First-principles data

At the RPBE level, Si2H6 adsorbed on bare C54-TiSi2(001) (coverage 0.64 per nm², intact) (remark: may include a relaxation of the slab itself; partly dissociated, with a bond stretched by over 18%; the thin slab distorts; the surface is metastable, as it has a lower form; at best metastable, as a reacted form is lower in r2SCAN+rVV10) shows a shortest Si(adsorbate)-Ti(surface) bond length of 2.62 Å.